DFT results

## α-Al2O3(0001) slab with O exchanged for 2 F at a density of 0.7 per nm², starting from the clean surface, recoil ejection of AlF from the surface, outward normal kick, whole AlF moiety, anchored by 2 Al-O and 1 Al-F bonds, Al 1.63 Å below the highest atom, 1.37 nm² cell, 0 K
RPBE on r2SCAN geometries results
remark: not checked against measurements
energy required to fully detach neutral AlF without re-optimisation of either fragment: 9.43 eV

## bare Cu2O(111), C atom (in C2H5; bonded to 3 H and C) of reacted AlEt3 (split into C4H10Al (on Cu and O) and C2H5O (with O from the slab, with no bond to the surface)), coverage 0.81 per nm²
r2SCAN ΔSCF on r2SCAN+rVV10 geometries results
remark: its lab check passed, but had no case like this; another termination may be more stable; the surface is metastable, as it has a lower form; other products may be lower
C 1s core-level binding energy (CLBE, from the surface's pre-adsorption vacuum level, aligned to one measured peak): 290.00 eV

## Si4O5N2-covered Si(001), O vacancy with added H (charge +1; 0.1 Å into the Si from the interface; nearest its centre are Si at 0.9 Å, H at 1.0 Å and Si at 2.1 Å) in a stack
PBEsol on HSE06 geometries results
remark: atoms' shifts narrowly missed their lab check; one small model of the interface
initial-state Si 2p BE with the defect minus that without it, for one atom 0.9 Å from the defect center: -0.25 eV
initial-state Si 2p BE with the defect minus that without it, for one atom 2.1 Å from the defect center: 0.33 eV
initial-state O 1s BE with the defect minus that without it, for one atom 2.5 Å from the defect center: 0.41 eV
initial-state Si 2p BE with the defect minus that without it, for one atom 2.8 Å from the defect center: 0.51 eV
initial-state Si 2p BE with the defect minus that without it, for one atom 3.0 Å from the defect center: 0.44 eV
defect-induced initial-state O 1s binding-energy shift for one atom 3.0 Å from the defect center (lower-valued of 2 site types at that distance): 0.22 eV

## splitting of surface-bound MoOCl4 into adsorbed MoCl4 and one oxygen adatom on the silicon-terminated (110) face of Mo3Si precovered with 14.8 hydrogen atoms per square nanometer, simulation cell of 1.35 nm² in the surface plane
rev-vdW-DF2 results
remark: this method missed its lab check on clean surfaces' barriers; the saddle has no imaginary mode on a rigid slab; the layer rearranges into a higher form than its reference, and a lower one may exist; any barrier to entering the layer is left out; the saddle is mainly another motion than the bond's breaking
transition-state energy relative to the gas-phase reactant: -2.27 eV

## amorphous ternary oxide containing gallium and zinc in a mole ratio of 1 to 5, O atom (neighbours Zn at 1.88 Å (which has 3 O), Ga at 1.94 Å (4 O), Zn at 2.13 Å (5 O), Zn at 2.15 Å (4 O); 2.12 Å from the defect) at an O vacancy (charge +2; the missing O was bonded to 4 Zn; nearest metals Zn at 1.9 Å, Zn at 2.0 Å, Zn at 2.3 Å, Zn at 2.4 Å and Ga at 2.9 Å), 1 eV line broadening, absolute energy scale set by the measured peak of ZnO
LAK with a full core hole on r2SCAN geometries results
remark: such values missed their lab check; a learned potential made the glass
onset energy of the oxygen K-edge NEXAFS spectrum at the 0.25 Mb level: 532.02 eV
O K-edge absorption centroid position in the 528–548 eV window: 538.39 eV
X-ray absorption peak energy Ep (O K edge, 1st of 2 peaks): 535.4 eV
O K-edge absorption peak energy (2nd of 2 peaks): 542.2 eV

## GaN, point defect Cl(i), charge state +1
GGA-PBEsol results
shortest Cl–N interatomic distance: 1.70 Å
Cl–N stretching force constant for the nearest N atom: 18.8 eV/Å²
shortest Cl–Ga interatomic distance: 2.18 Å
Cl–Ga stretching force constant for the nearest Ga atom: 10.7 eV/Å²
interatomic distance r_Cl–N (2nd nearest N): 2.32 Å
radial Cl–N force constant kr (2nd closest neighbouring N atom): 3.8 eV/Å²

## 6-layer MoS2 in the AbA–BcB–CaC–AbA–CaC–AbA stacking order (bottom to top), site order: bottom to top, uppercase = anion
r2SCAN+rVV10 results
remark: not checked against measurements
avg. ESP at layer 2 atoms minus avg. ESP at layer 1 atoms (bottom-up numbering): -46.8 mV
sheet density of electrons donated by layer 1 to layer 2 above: 1.67 ×10¹² cm⁻²
avg. ESP at layer 3 atoms minus avg. ESP at layer 2 atoms (bottom-up numbering): -56.0 mV
sheet density of electrons donated by layer 2 to layer 3 above: 1.76 ×10¹² cm⁻²
avg. ESP at layer 4 atoms minus avg. ESP at layer 3 atoms (bottom-up numbering): -55.1 mV
sheet density of electrons donated by layer 3 to layer 4 above: 1.78 ×10¹² cm⁻²

## gas-phase protolysis Ti(N(CH3)2)3Cp + CH3OH → Ti(N(CH3)2)2(CH3O)Cp + HN(CH3)2
transition-state theory with Eckart tunneling on ωB97M-V//ωB97X-D3(BJ) results
remark: this method missed its lab check on rates
base-10 logarithm of the limiting high-pressure rate constant k∞ in cm³ molecule⁻¹ s⁻¹ at 100 °C: -19.0
base-10 logarithm of the limiting high-pressure rate constant k∞ in cm³ molecule⁻¹ s⁻¹ at 200 °C: -18.4
base-10 logarithm of the limiting high-pressure rate constant k∞ in cm³ molecule⁻¹ s⁻¹ at 300 °C: -17.9
base-10 logarithm of the limiting high-pressure rate constant k∞ in cm³ molecule⁻¹ s⁻¹ at 400 °C: -17.5

## splitting of surface-bound CH3F into surface-bound CH3 and one fluorine adatom on the nickel/silicon-terminated (010) face of NiSi (b the shortest axis, c the longest)
optB88-vdW//rev-vdW-DF2 results
remark: the same calculation in rev-vdW-DF2 missed its lab check; a structure isn't fully relaxed
ETS − EIS, with the adsorbed reactant as initial state: 0.51 eV
transition-state energy relative to the gas-phase reactant: 0.26 eV

## SiH2Cl2 adsorbed on Co/Si-terminated CoSi(100) precovered with 2.6 acac per nm², 1.56 nm² cell, acac: acetylacetonate
r2SCAN+rVV10//rev-vdW-DF2 results
remark: the same calculation in rev-vdW-DF2 missed its lab check on clean surfaces; it may split as it lands; the slab's lower magnetic state isn't used
surface binding energy of the adsorbate, Eb (negative if bound): -0.54 eV

## wet-chemical oxidation of the Ge-Ge bond in the germanium model cluster GeH(GeH3)2-GeH3 by aqueous H2O2 containing HF, 3 additional explicit water molecules, 1 M preassociated etchant, single-step oxidation
ωB97M-V/SMD//B3LYP-D4 results
remark: this method missed its lab check
G(reactant complex) − G(separated reactants) at 25 °C: 20.2 kJ/mol
relative free energy of the product complex (PC) at 25 °C, with the sum of the isolated reactants set to zero: -328.1 kJ/mol

## fluorinated m-ZrO2(-111) with 18.0 F/nm², ligand transfer F* + TiCl4 → Cl* + TiFCl3, which hands Cl to a top Zr atom (originally bonded to 5 F and 3 O; already with 1 Cl in place of as many F), lateral cell area of 1.33 nm²
HSE06-D3(BJ)//r2SCAN+rVV10 results
remark: not checked against measurements; the starting surface has a lower form; the surface is metastable, as it has a lower form
binding energy of the reactant on the surface before reaction (negative if bound): -0.68 eV
energy of the adsorbed products relative to the separated reactants, before desorption: -0.40 eV

## (110)-oriented germanium in which every top surface atom carries one H atom, etch step (*Ge)(*GeH)2GeH + N2O(g) → (*GeH)2GeH-O-*Ge + N2(g) (N2O inserting O into the Ge-Ge back bond), periodic slab with a lateral area of 1.36 nm²
r2SCAN+rVV10 results
transition-state Ge-O distance, shorter of the two bonds made: 2.05 Å
transition-state Ge-O distance, longer of the two bonds made: 2.72 Å
scissile Ge–Ge bond length in the transition-state geometry: 2.72 Å
scissile O–N bond length in the transition structure: 1.33 Å
TS imag. freq. (lower limit): 575 cm⁻¹

## HF-mediated aqueous cleavage of the Si-O bond of SiF-O at one corner of the Si6O9 triangular-prism cluster, on its lateral edge, with H at the remaining corners (SiO2 model), 3 extra explicit H2O, [etchant] = 1 M, associative pathway
LC-ωPBE-D3(BJ)/SMD//B3LYP-D4 results
remark: this method missed its lab check
Δ‡G at 25 °C (greatest increase from the reactants or any preceding local minimum): 51.0 kJ/mol
log10 k (Eyring, per bond, k in s⁻¹, 25 °C, 1 M etchant): 3.9

## polar orthorhombic Hf0.5Zr0.5O2 (space group 29) with cation-site K at 6.25% and compensating O vacancies on 4.69% of the O sublattice, zero external stress, random alloy modelled by one Hf15Zr15K2O61 SQS
r2SCAN+rVV10 results
remark: a more distorted form of the stress-free polar phase is lower
O effective coordination number: 3.2
mean bond length at O sites: 2.129 Å

## MoBr4 adsorbed on Mo(110) precovered with 3.6 C2H5 per nm², 1.12 nm² cell
RPBE//rev-vdW-DF2 results
remark: the same calculation in rev-vdW-DF2 missed its lab check on clean surfaces; an adsorbed state may be short-lived
surface binding energy of the adsorbate, Eb (negative if bound): -2.07 eV

## amorphous ternary oxide containing indium and zinc in a mole ratio of 1 to 5, O atom (bonded to 2 In and 2 Zn at 1.96 to 2.20 Å), pristine, quenched model 4
r²SCAN results
remark: such values missed their lab check; a learned potential made the glass; the sign means little, as η is near 1
¹⁷O NMR quadrupolar coupling parameter C_Q: -2.67 MHz
asymmetry parameter of the nuclear quadrupole interaction: 0.98

## O_i in a-In-Ga-Zn-O (In:Ga:Zn = 3:1:2), site hosting a peroxo group at defect charge 0, one O neighboring Zn at 1.93 Å and In at 2.44 Å, its partner three In at 2.27, 2.31 and 2.32 Å, Fermi level at the bottom of the conduction band, with respect to 1/2 O2
HSE results
remark: a learned potential made the glass; not checked against measurements, and a related check on crystals missed; one site in one model; includes a lasting rearrangement of the glass
formation energy in charge state -2: -1.00 eV

## gaseous SbH(iPr)2, name: hydridodiisopropylantimony
ωB97M-V without VV10//ωB97X-D3(BJ) results
μ: 1.03 D

## perovskite SrTiO3 with 4 Na for Sr and 4 Nb for Ti in 8 formula units, one quasi-random cell, stress-free, space group P1, pseudocubic axes a ≤ b ≤ c
GGA-PBEsol results
remark: not checked against measurements
unit-cell dimension a: 3.870 Å
cell length b: 3.913 Å
c: 3.942 Å
V_cell/Z: 59.69 Å³

## P-4m2 phase of GaAlAs2 in which silicon substitutes for 12.5% of the gallium atoms (1.4×10²¹ dopants per cm³), neutral dopants arranged periodically in an ordered alloy, fixed undoped r2SCAN cell, without spin-orbit interaction
LAK on r2SCAN geometries results
remark: not checked against measurements
doping-induced valence band edge shift (aligned at the host cores): -0.094 eV
VBM spectral weight: 97 %
Si character of the VBM: 0.7 %
conduction-band shift ΔEc relative to the undoped crystal, aligned at the host cores: -0.204 eV
retained spectral weight at the conduction band minimum (CBM): 95 %
Si contribution to the conduction band minimum: 7.8 %

## Ge_Hf near the a-HfO2/a-SiO2 interface, at a depth of 0.1 Å in amorphous HfO2 from interface 2, 7-fold coordinated by O
HISS results
remark: one site in one model; a metastable level in HSE06; includes a wider rearrangement of the stack; not converged with the cell's size; the same calculation in HSE06 missed its lab check
Fermi level above the amorphous HfO2 VBM at which charge states -1 and -2 have equal formation energy: 3.10 eV

## diamond (C), point defect Fe(C), charge +1, spin 1/2, about D2d symmetry, nucleus: C with 4 C at 1.51 to 1.55 Å, 2.56 Å from the atom with the most spin, mean of 8 alike
r2SCAN on HSE06 geometries results
remark: in a test radical the isotropic part was over 25% off the all-electron value
carbon-13 contact hyperfine coupling: 4.40 MHz
anisotropic ¹³C HFC A_aniso (A∥ = A_iso + 2A_aniso): 1.37 MHz

## O at the asymmetric 52.2° grain boundary (3 -4 0)/(2 -11 10) (Σ75) in CsCl-type NiAl, lowest arrangement found, 4.88 solute atoms per nm²
r²SCAN results
remark: not checked against measurements; the solute changed the boundary's structure; counted from an added atom in the bulk, though it's lower there on a host's site; a lower structure may exist
segregation energy from an interstitial site in bulk NiAl (negative if bound) (mean per solute atom): -3.08 eV